Calculations on Al3GaIn2Sb6 [P3m1] with r2SCAN yield a direction-averaged hole mass mh (harmonic mean) of 0.134 m_0, a modulus of rigidity (Hill average) of 28.37 GPa, a Hill Young's modulus EH of 71.71 GPa, an elastic stiffness constant C11 of 91.73 GPa and an elastic stiffness constant C12 of 33.82 GPa.
Calculations on AlGaInScSe6 [R3] with PBE (remark: doubtful) yield a direction-averaged hole mass mh (harmonic mean) of 0.719 m_0.